At the optB88-vdW//rev-vdW-DF2 level, the reaction CH3CHCH3* → CH3CCH3* + H* on Al-terminated Al3Ti(110) (remark: the same calculation in rev-vdW-DF2 missed its lab check) shows an activation barrier from the adsorbed reactant of 1.49 eV.
According to r2SCAN + Boltzmann transport with a constant mean free path, HfMo2 in Fd-3m (r2SCAN structure) (remark: this method missed its lab check; the bands' parts of the mean Hall coefficient nearly cancel, so unequal scattering could change even its sign) has an ordinary weak-field Hall coefficient at 295 K (negative if electron-like) of 0.043 ×10⁻¹⁰ m³/C.
At the RPBE ΔSCF on r2SCAN+rVV10 geometries level, a C atom (in C2H6Si; bonded to 3 H and Si; one of 2 alike) of the adsorbed product of the step SiMe3* → SiMe2* + Me* (earlier: SiMe3(NMe2) dissociates at its bond to NMe2) on clean (111) surface of copper (adsorption density 1.14 nm⁻²) (remark: its lab check passed, but had no case like this; the product may have lower forms) shows a core-level C 1s binding energy (from the Fermi level, calibrated to one measured line) of 283.95 eV.
At the rev-vdW-DF2 level, two-layer HfSe2 with antiparallel alignment and atomic planes ordered AbC AcB from bottom to top (strain: -2% biaxial, stacking order: bottom → top, anions: uppercase) (remark: not checked against measurements; rough, as the gap is nearly or fully closed) shows a valence band maximum relative to the vacuum above of -5.350 eV and a conduction band minimum relative to the vacuum above of -5.228 eV.
At the r2SCAN+rVV10 level, the antipolar Pbca phase of ZrO2 with 9.38% Ge substitution on the cation sublattice (zero external stress, random alloy modelled by one Zr29Ge3O64 SQS) (remark: not checked against measurements; the polar phase is strongly distorted) shows an energy relative to the polar Pca21 phase of 42.1 meV per formula unit.
According to r2SCAN + Landauer transport, the asymmetric 33.6° grain boundary (-2 -13 5)/(-3 -3 2) (Σ33) in fcc Ag (remark: this method missed its lab check) has a specific resistance of 0.190 fΩ m², a mean electron reflection probability (incident from the (-2 -13 5) grain) of 14.7 %, a mean electron reflection probability (incident from the (-3 -3 2) grain) of 13.9 % and a Landauer conductance per area of 0.7519 ×10¹⁵ S/m².
At the HSE06 on r2SCAN geometries level, an O atom (bonded to 1 Ga and 3 Zn; 3.64 Å from the defect) at an O vacancy holding two H (charge +2; as one H on metal and a hydroxyl; the missing O was bonded to 1 In, 2 Ga and 1 Zn; nearest metals Zn at 1.8 Å, In at 2.0 Å, Ga at 2.4 Å, Ga at 2.8 Å and Ga at 3.2 Å) in non-crystalline In–Ga–Zn oxide with [In]:[Ga]:[Zn] = 1:2:1 (remark: such values missed their lab check; a learned potential made the glass; includes a lasting rearrangement of the glass; the sign means little, as η is near 1) shows a quadrupole coupling C_Q of ¹⁷O of -1.86 MHz.
At the r2SCAN+rVV10 level, the reaction SiH2Cl* → SiH2* + Cl* (decomposition of an adsorbed fragment; the group's Cl moves to a surface Si atom that is three or more bonds from its site, and its Si atom bonds to a surface Si atom that is two bonds from its site) at the two atoms of one dimer (Si-SiH2Cl and Ge-Cl) on otherwise clean Si(001)-(2×1) surface (2.36 nm² surface cell) (remark: a state with two lone dangling bonds may have a lower, spin-polarized form) shows a zero-point correction to the reaction energy of 0.00 eV.